First-principles data

Compound & Symmetry & Theory & Result & lab value \\
\hline
marcasite-type FeSe$_2$ & - & PBEsol & ρ$_{calc}$ 7.45 g/cc; signed distance to the hull of all other phases (positive above) -136 meV/atom & density = 7.134 g/cm³ (ferroselite, 298 K, X-ray cell volume) \\
Y2Zr2O2N2I3F & P-3m1 & r2SCAN+rVV10 & ρ$_{calc}$ 5.79 g/cc; signed distance to the hull of all other phases (positive above) 47 meV/atom; cohesive energy per atom 6.06 eV atom⁻¹ & - \\